Compound; Space group; System; Functional; Result
monoclinic MgCo4Ga11; P2/m; -; r²SCAN; bulk resistivity times mean free path along the axis where the product is largest 74.4 ×10⁻¹⁶ Ω m²
Na2Y2SnS6; C2/m; -; r²SCAN; calculated smallest same-k valence-to-conduction gap with SOC 2.02 eV
orthorhombic lithium thioantimonite; Pna21; -; r²SCAN; "shear elastic modulus 17.2 GPa; Young modulus 43.1 GPa; lateral contraction ratio ν 0.25; ρ 2.88 g/cc; B 27.7 GPa; universal elastic anisotropy (A_U) 0.36"
triclinic C10H9AgF3N3O3S; P-1; -; r²SCAN+rVV10; "elastic constant C44 5.4 GPa; elastic constant C55 7.8 GPa; elastic constant C66 6.1 GPa; elastic constant C14 2.1 GPa; elastic constant C15 -3.2 GPa; elastic constant C16 2.4 GPa"
tetragonal Rb2CuHgF6; I4/mmm; -; r²SCAN; Cu atomic magnetic moment μ(Cu) 0.75 Bohr magnetons
Li3AlH6; R-3; -; r²SCAN + SOC; "spin-orbit-induced spin splitting in the valence band 0.00 meV; linear spin-splitting coefficient for holes 0.00 eV Å; conduction-band spin splitting 0.00 meV; spin-splitting parameter α of the conduction band 0.00 eV Å"
monoclinic Rb2CaCd2O4; C2/m; -; HSE06; calculated electronic band gap 2.54 eV
monoclinic NaMoO3(IO3); P21; -; r²SCAN; "principal component of the electric field gradient at the sodium site 0.85 ×10²¹ V/m²; asymmetry parameter of the electric field gradient at Na 0.76; Na NQCC (absolute value) 2.15 MHz; highest zero-field quadrupole resonance frequency of the Na nuclei 1.17 MHz; principal component of the electric field gradient at the molybdenum site -6.55 ×10²¹ V/m²; asymmetry parameter of the electric field gradient at Mo 0.80"
orthorhombic Ba5Bi3O11; Amm2; -; r²SCAN; "mean Bader atomic volume of barium 25.6 Å3; mean Bader atomic volume of bismuth 15.7 Å3; mean Bader atomic volume of oxygen 16.0 Å3"
monoclinic RhBiAs; P21/c; -; r²SCAN; formation energy per atom -0.41 eV/atom
LaRh2Cu3; P6/mmm; -; r²SCAN; bulk modulus K 135 GPa
BaAu11Ge; C2/m; -; r²SCAN; "interband contribution to ε_2 at 0.5 eV 102; interband contribution to ε_2 at 0.75 eV 75; interband contribution to ε_2 at 1 eV 49; interband contribution to ε_2 at 1.25 eV 34; interband contribution to ε_2 at 1.5 eV 22; interband contribution to ε_2 at 2 eV 14"
Ba3PdIn2; C2/c; -; r²SCAN; "principal component of the electric field gradient at the palladium site -13.5 ×10²¹ V/m²; asymmetry parameter of the electric field gradient at Pd 0.25; Pd NQCC (absolute value) 216 MHz; highest zero-field quadrupole resonance frequency of the Pd nuclei 63.9 MHz; principal component of the electric field gradient at the indium site -9.47 ×10²¹ V/m²; asymmetry parameter of the electric field gradient at In 0.26"
tetragonal SrNiRhGe2; I-4m2; -; r²SCAN; "Sr 4d contribution to N(E_F) in states per eV per Sr atom 0.36; Ni 3d contribution to N(E_F) in states per eV per Ni atom 0.57; Rh 4d contribution to N(E_F) in states per eV per Rh atom 0.63; Ge 4s contribution to N(E_F) in states per eV per Ge atom 0.039; Ge 4p contribution to N(E_F) in states per eV per Ge atom 0.38"
La2(C3H2O6)3·6H2O; R32; -; r²SCAN + SOC; "spin-orbit-induced spin splitting in the valence band 10 meV; conduction-band spin splitting 0.00 meV"
orthorhombic ordered Na0.5Li0.5PuSe2; Cmcm; -; r²SCAN+rVV10; "mean Bader atomic volume of sodium 11.2 Å3; mean Bader atomic volume of lithium 3.5 Å3; mean Bader atomic volume of plutonium 21.5 Å3; mean Bader atomic volume of selenium 37.9 Å3"
C11H11Cl2N3O3; P-1; -; r²SCAN+rVV10; "mean net atomic charge of C from Bader analysis 0.58 e; mean net atomic charge of H from Bader analysis 0.16 e; mean net atomic charge of O from Bader analysis -1.23 e; mean net atomic charge of N from Bader analysis -1.34 e; mean net atomic charge of Cl from Bader analysis -0.23 e"
trigonal CsNaPuCl6; P-31c; -; r²SCAN+U; formation energy per atom -2.15 eV/atom
monoclinic Rb2NaPaS4; P2/m; -; r²SCAN+rVV10; occupied S 3p band center relative to the valence band maximum -1.37 eV
YZrPb; P4/nmm; -; r²SCAN; density of states at the Fermi energy 0.60 per eV per atom
Ag2AuSb; I4/mmm; 121Sb Mössbauer spectrum; r²SCAN; "δ(Sb) relative to InSb -2.25 mm/s; signed quadrupole coupling constant (QCC) of Sb 0.87 mm/s; principal component of the electric field gradient at the antimony site -1.98 ×10²¹ V/m²; asymmetry parameter of the electric field gradient at Sb 0.00"
orthorhombic AgCuRuO4; Imma; -; r²SCAN+U; "mean Bader atomic volume of silver 18.1 Å3; mean Bader atomic volume of copper 10.5 Å3; mean Bader atomic volume of ruthenium 10.2 Å3; mean Bader atomic volume of oxygen 11.6 Å3"
orthorhombic Sr2YGaCr2O7; Ima2; -; r²SCAN+U; "elastic constant C44 92.6 GPa; elastic constant C55 53.1 GPa; elastic constant C66 56.1 GPa"
tetragonal LaCoBN; P4/nmm; -; r²SCAN; "mean Bader atomic volume of lanthanum 18.4 Å3; mean Bader atomic volume of cobalt 11.8 Å3; mean Bader atomic volume of boron 6.6 Å3; mean Bader atomic volume of nitrogen 14.2 Å3"